Task: estimate the ωB97M-V//ωB97X-D3(BJ) result for ligand exchange between Rh(CH₂CHCH₂)(CO)₂ and SiH₃N(CH₃)₂ to give Rh(N(CH₃)₂)(CO)₂ and SiH₃CH₂CHCH₂ in the gas phase (remark: not checked against measurements).
Answer: enthalpy of reaction at 298 K 152.3 kJ/mol, free enthalpy of reaction ΔrG at 100 °C and 1 bar 145.4 kJ/mol, free enthalpy of reaction ΔrG at 200 °C and 1 bar 144.0 kJ/mol, free enthalpy of reaction ΔrG at 300 °C and 1 bar 142.7 kJ/mol and free enthalpy of reaction ΔrG at 400 °C and 1 bar 141.4 kJ/mol

Q: What does HSE06 ΔSCF on r²SCAN geometries give for substitutional B on the Si site in zinc blende SiGe (an ordered alloy, charge -1, atom: Si with 4 Ge at 2.40 to 2.43 Å, 3.8 Å from the defect) (remark: such values missed their lab check; metastable, as the same atoms form a lower defect; one k-point can split like atoms by about 0.3 eV; the frozen core may make Si's shifts 10 to 20% too large)?
A: The Si 2p core-level shift (CLS) referenced to the ideal bulk crystal is -0.31 eV.

Q: What does ωB97M-V//PBE0-D3(BJ) give for the gas-phase reaction MoOF4 + SiH4 → Mo(O)HF3 + SiH3F (remark: not checked against measurements)?
A: The reaction enthalpy at 298 K is -9.5 kJ/mol, the reaction Gibbs energy, ΔrG, at T = 298 K and p = 1 bar is -18 kJ/mol, the reaction Gibbs energy, ΔrG, at T = 500 K and p = 1 bar is -24 kJ/mol and the reaction Gibbs energy, ΔrG, at T = 700 K and p = 1 bar is -30 kJ/mol.

Q: What does r²SCAN-D4//ωB97X-D3(BJ) give for the gas-phase dissociative ionization e⁻ + Sn(allyl)Cl3 → SnCl3 + allyl⁺ + 2 e⁻ (remark: not checked against measurements)?
A: The thermodynamic energy threshold E_thr at 0 K is 10.19 eV.

Task: estimate the ωB97M-V//ωB97X-D3(BJ) result for gaseous ZrClBr⁺ (cation of: bromochlorozirconium).
Answer: ground-state spin multiplicity (2S + 1) 2

Task: estimate the r²SCAN+rVV10 result for Pca2₁ Hf₀.₅Zr₀.₅O₂ with 12.5% Yb on cation sites, compensated by vacancies on 3.12% of O sites (zero external stress, random alloy modelled by one Hf₁₄Zr₁₄Yb₄O₆₂ SQS) (remark: not checked against measurements).
Answer: bulk modulus (Voigt–Reuss–Hill average) 213 GPa and shear modulus (Voigt–Reuss–Hill average) 92 GPa

Q: What does B2GP-PLYP-D3(BJ)//ωB97X-D3(BJ) give for the gas-phase dissociative ionization e⁻ + Sb(OMe)2 → Sb(OMe) + OCH3⁺ (rearranged) + 2 e⁻ (remark: not checked against measurements)?
A: The thermodynamic energy threshold E_thr at 0 K is 10.05 eV.

Q: What does DFT-r2SCAN give for an O atom (bonded to 2 In and 1 Ga; 2.89 Å from the defect) at an O vacancy (charge +2; the missing O was bonded to 2 In, 1 Ga and 1 Zn; nearest metals In at 2.4 Å, In at 2.5 Å, Zn at 2.5 Å, Ga at 2.9 Å and Ga at 3.4 Å) in amorphous InGaZnO₄ cooled from the melt at 3 K/ps (remark: not checked against measurements; a learned potential made the glass; without the cell's charged background, about 0.2 eV higher per unit of positive charge; with the core hole its sign may differ)?
A: The O 1s binding energy shift in the initial-state approximation, relative to the O mean in the pristine film is -0.11 eV and the change in the atom's initial-state O 1s binding energy on introducing the defect is 0.32 eV.

Task: estimate the DFT (LDA) result for Pca2₁ ZrO₂ with 6.25% Y on cation sites, compensated by vacancies on 1.56% of O sites ((111) epitaxial film, +1% biaxial strain, alloy modeled by one Zr₃₀Y₂O₆₃ SQS) (remark: not checked against measurements).
Answer: calculated electronic band gap (counting any defect levels) 3.35 eV

Task: estimate the rev-vdW-DF2 result for the band of the O-H stretch of hydrogen-bonded OH bonded to two Hf (2 modes per cell) at the reacting site before the step O-H* + HfBr4 → O-HfBr3* + HBr on hydroxylated (1̄11) surface of monoclinic HfO₂ with 2.3 terminal OH/nm² and 2.3 bridging OH/nm² (cell area 1.3 nm²) (remark: such values missed their lab check in r2SCAN+rVV10).
Answer: intensity-weighted mean harmonic frequency 2947 cm⁻¹

Task: estimate the LC-ωPBE-D3(BJ)/SMD//B3LYP-D4 result for the Si(OH)₃-NH₂ + H₃PO₄ reaction in water (Si–N bond breaking, silicon nitride cluster model) (1 further explicit water, etchant at 1 mol/L, associative path) (remark: this method missed its lab check).
Answer: ΔG(separated reactants → reactant complex) at 25 °C -17.2 kJ/mol, G_rel of the 1st TS (forming Si–O bond, 25 °C, zero at separated reactants) -5.2 kJ/mol, ΔGIM relative to the sum of the isolated reactants (adduct intermediate, T = 25 °C) -41.8 kJ/mol, free-energy change from the separated reactants to the second transition state (Si–N bond scission accompanied by hydrogen transfer) at 25 °C -12.0 kJ/mol and G_rel of the product complex (25 °C, reference: infinitely separated reactants) -79.5 kJ/mol

Task: estimate the r²SCAN-D4//ωB97X-D3(BJ) result for the WCl₅···SiH(OSiH₃)₃ reactant complex leading to W(Si(OSiH₃)₃)Cl₄ and HCl in the gas phase (doublet; second reactant: a molecular model of a hydride; surface modeled: silica) (remark: not checked against measurements; strong spin-orbit coupling is left out).
Answer: enthalpy minus the summed enthalpies of the isolated reactants, all at 298 K -44.4 kJ/mol

Q: What does transition-state theory on optB88-vdW//r²SCAN+rVV10 give for the reaction TiCl4 → TiCl3* + Cl* at a full inhibitor layer of butanethiol (bound by BuSH → C4H9S* + ½ H2; 5.6 per nm²) on pristine TiN(100) (A = 1.78 nm², P = 10 Pa) (remark: not checked against measurements; from a constrained structure, not a true saddle; other bonds change too; the inhibitors move aside, over an unknown barrier; the product can fall back, so it assumes a further step that takes 1 s; the reference layer relaxed to a lower form; the top may be a constrained point on the way into the layer; with estimated vibrations)?
A: The base-10 logarithm of the per-site net rate in s⁻¹ at 150 °C, assuming no competing reactions is -28.1, the base-10 logarithm of the per-site net rate in s⁻¹ at 250 °C, assuming no competing reactions is -23.2 and the base-10 logarithm of the per-site net rate in s⁻¹ at 350 °C, assuming no competing reactions is -21.4.

Q: What does PBEsol ΔSCF on r²SCAN geometries give for an O atom (bonded to 2 Ti at 1.94 to 2.00 Å and 2 Hf at 2.54 to 2.56 Å; 1.9 Å into the amorphous HfO2 from the electrode's outer plane) in a stack of amorphous HfO2 between TiN(001) electrodes with 5.2 more O per nm² (remark: atoms' shifts narrowly missed their lab check; one small model of the interface; the stack has a lower, rebuilt form; the oxide's binding energies are probably too high)?
A: The oxygen 1s photoelectron binding energy Eb below the Fermi level, calibrated to one experimental reference line is 529.58 eV.

Q: What does DFT (LDA) give for an anatase cell of 8 TiO₂ units with 1 of its titanium atoms replaced by hafnium (P4̄2m phase under 0% (001) epitaxial strain, crystallographic axes of ideal anatase chosen so that a ≤ b) (remark: the same calculation in PBEsol on the r2SCAN+rVV10 structure missed its lab check)?
A: The electronic dielectric constant along a is 6.53, the ε∞ along b is 6.53 and the ε^∞_cc is 5.91.

Task: estimate the RPBE//r²SCAN+rVV10 result for the etch step (*CH2)(*O)2SiF + HF(g) + HF(g) → (*CH2)(*O)SiF2 + *OH + HF(g) (HF breaking the Si-O back bond, with a second HF as the proton's relay; CH2 in place of one of the site's O neighbours) on SiO₂(101) surface in the α-cristobalite phase with a silanol number of 4.9 OH/nm² (single silanols) (1.63 nm² surface cell) (remark: r2SCAN+rVV10 missed its lab check on barriers; a higher saddle may lie on the way).
Answer: forward barrier from the adsorbed state 1.87 eV, barrier height relative to the separated reactants 1.17 eV and Ea,rev (from adsorbed products) 0.96 eV

Task: estimate the rev-vdW-DF2 result for nickel phosphide (NiP) (Pbca) (remark: not checked against measurements).
Answer: ΔfH at T = 298 K, harmonic, referenced to Ni(s) + black P -0.457 eV per atom

Task: estimate the r²SCAN+rVV10 result for TaN(100) slab (cubic polymorph), initially bare, with F surface coverage of 10.4 atoms per square nanometre (0.77 nm² surface cell) (remark: from a provisional projection; r2SCAN+rVV10's magnetism here may be an artefact; the slab may be too thin; the starting surface has a lower form).
Answer: mean ICOHP in the starting surface of the tantalum–nitrogen back bonds that remain intact, surface Ta subsequently bonded to 1 added F -4.08 eV and mean ICOHP per intact Ta–N back bond in the modified surface, surface Ta carrying 1 added F -3.81 eV

Task: estimate the ωB97M-V//ωB97X-D3(BJ) result for the gas-phase dissociative ionization e⁻ + Fe(iPr-amd) → Fe⁺ + iPr-amd + 2 e⁻ (iPr-amd: N,N'-diisopropylacetamidinato) (remark: not checked against measurements; a ground state's spin is unsure).
Answer: thermodynamic energy threshold E_thr at 0 K 10.70 eV

Q: What does r²SCAN+rVV10 give for Si-doped tetragonal ZrO₂ (P42/nmc) with 6.25% of the cation sites substituted (εxx = εyy = 0% referred to the polar phase's (001) plane, this phase's own lowest-energy orientation, one SQS realization, Zr₃₀Si₂O₆₄) (remark: this method missed its lab check; the tetragonal cell is distorted, and is tetragonal only on average)?
A: The ΔE relative to the m-phase film is -30.6 meV per formula unit.

Q: What does r²SCAN+rVV10//rev-vdW-DF2 give for Al(acac)(CH3) adsorbed on Ni(111) (acac: acetylacetonate) (remark: the same calculation in rev-vdW-DF2 missed its lab check)?
A: The E_f (vs. Al(s), CH₄(g), H₂O(g), H₂(g)) is 2.75 eV.

Q: What does PBEsol + Boltzmann transport with a constant mean free path give for Cu₂Al₃ intermetallic (P3̄m1) (r2SCAN-optimized geometry) (remark: not checked against measurements)?
A: The [ρ(B) − ρ(0)]/ρ(0) (orbital, B ⊥ J, mean of three axes, Bλ = 100 T nm) is 1.1 %, the [ρ(B) − ρ(0)]/ρ(0) (orbital, B ⊥ J, mean of three axes, Bλ = 1000 T nm) is 31 %, the three-axis-averaged longitudinal orbital magnetoresistance at Bλ = 100 T·nm is 0.58 % and the three-axis-averaged longitudinal orbital magnetoresistance at Bλ = 1000 T·nm is 17 %.

Task: estimate the DD-RSH-CAM result for substitutional Ti on the Y site in YAG (Y₃Al₅O₁₂) (Ia3̄d) (remark: less sure for a partly filled d or f shell; the host's gap may be too wide; this method missed its lab check).
Answer: (+1/0) thermodynamic transition level above the valence band edge 3.76 eV, (+1/0) thermodynamic transition level below the conduction band edge 4.33 eV, (0/-1) thermodynamic transition level above the valence band edge 5.95 eV and (0/-1) thermodynamic transition level below the conduction band edge 2.13 eV

Q: What does HSE06 on r²SCAN geometries give for an In atom (bonded to 5 O and 1 H; to 6 O without the defect; 2.37 Å from the defect) at an O vacancy holding two H (charge +2; as one H on metal and a hydroxyl; the missing O was bonded to 3 In and 1 Zn; nearest metals Zn at 1.8 Å, In at 2.1 Å, In at 2.4 Å, In at 2.4 Å and Ga at 3.8 Å) in a-InGaZnO (In:Ga:Zn = 2:1:1) (remark: such values missed their lab check, which had only other elements; a learned potential made the glass)?
A: The C_Q (e²qQ/h) of ¹¹⁵In is 231 MHz.

Task: estimate the r²SCAN+rVV10 on rescaled rev-vdW-DF2 geometries result for Co/Si-terminated CoSi(100) with one Si atom in the outermost plane replaced by S (optimized geometry has S off its nominal site) (remark: the same calculation in rev-vdW-DF2 missed its lab check on pure metals; the slab may have a lower magnetic state).
Answer: energy of segregation from the corresponding site 4.4 Å deep to this site (negative if favorable) -2.33 eV

Q: What does scalar-relativistic r²SCAN give for the isolated neutral Cs–Hg diatomic system (most stable electronic state found)?
A: The gap from the lowest to the next electron configuration found with the atoms 0.4 Å apart is 0.13 eV, the gap from the lowest to the next electron configuration found with the atoms 0.45 Å apart is 0.02 eV, the gap from the lowest to the next electron configuration found with the atoms 0.6 Å apart is 0.08 eV, the gap from the lowest to the next electron configuration found with the atoms 0.7 Å apart is 0.04 eV, the gap from the lowest to the next electron configuration found with the atoms 0.8 Å apart is 0.10 eV and the gap from the lowest to the next electron configuration found with the atoms 0.9 Å apart is 0.05 eV.

Q: What does RPBE ΔSCF on r²SCAN+rVV10 geometries give for a surface Ti atom (bonded to 8 Si, and to F of the adsorbate; level with the adsorbate-free surface's top heavy atom) beside intact adsorbed HF on bare C54-TiSi2(001) (coverage 0.64 per nm²) (remark: its lab check passed, but had no case like this; the thin slab distorts; the surface is metastable, as it has a lower form)?
A: The Ti 2p3/2 chemical shift referenced to the substrate's own Ti 2p3/2 line is 0.60 eV.

Task: estimate the transition-state theory on r²SCAN+rVV10 result for one He atom in amorphous SiOCN with 11% H (modelled as Si40O40N18C10H14) (at one cell's bottleneck, in a ring of 11 Si, 2 C, 2 N and 7 O atoms, centred 2.25 Å from the nearest atom of the undisturbed glass, closest contact He to H 2.28 Å) (remark: not checked against measurements; the glass is a bond-switching model; uncertain by an order of magnitude or more; a real film may be far more permeable).
Answer: log_10 of the 25 °C dilute-gas permeability through that cell, expressed in mol s⁻¹ m⁻¹ Pa⁻¹ -13.4, log_10 of the 200 °C dilute-gas permeability through that cell, expressed in mol s⁻¹ m⁻¹ Pa⁻¹ -13.1 and log_10 of the 400 °C dilute-gas permeability through that cell, expressed in mol s⁻¹ m⁻¹ Pa⁻¹ -13.0

Task: estimate the DLPNO-CCSD(T)/CBS//B3LYP-D4 plus ωB97M-V/SMD solvation with no outer waters and a literature proton hydration energy result for the aqueous-phase reaction C₂H₇NO = C₂H₆NO⁻ + H⁺ (ligand, in any protonation state: ethanolamine) (remark: the same calculation in ωB97M-V/SMD missed its lab check; the method's mean absolute error on like measurements is 3.2 log units).
Answer: acidity constant pK_a at 25 °C 26.2

Task: estimate the DD-PBE0 on HSE06 geometries result for antisite Al on the N sublattice in wurtzite AlN (P6₃mc) (charge 0, spin 1, about C3v symmetry, nucleus: Al with 4 N at 1.87 to 1.90 Å, 4.88 Å from the atom with the most spin, mean of 6 alike).
Answer: aluminum-27 nuclear quadrupole coupling eQV_zz/h 2.71 MHz and net unpaired spin inside the atomic Voronoi polyhedron 0.007 electrons

Task: estimate the ωB97X-D3(BJ) result for gaseous SnCl2(C2H4)⁻ (doublet, in loosely held pieces, anion of: dichloro(ethylene)tin).
Answer: shortest d(Sn–Cl) 2.483 angstrom and shortest d(Sn–C) 4.547 angstrom

Task: estimate the transition-state theory on optB88-vdW//r²SCAN+rVV10 result for the reaction [C2H5O]* + Mo(NtBu)2(NMe2)2 → NMe2* + [C2H5O]Mo(NtBu)2(NMe2) (Mo(NtBu)2(NMe2)2 = bis(tert-butylimido)bis(dimethylamido)molybdenum) at a full inhibitor layer of ethanol (bound by EtOH → C2H5O* + ½ H2; 6.7 per nm²), less one molecule per cell, on bare (110) face of tungsten (A = 1.48 nm², P = 10 Pa) (remark: not checked against measurements; a higher saddle may lie on the way; an inhibitor lifts off the surface, over an unknown barrier; an unconfirmed saddle; the reference layer relaxed to a lower form; with estimated vibrations).
Answer: log10 k_fwd (k_fwd in s⁻¹, adsorbed reactant) at 250 °C -21.4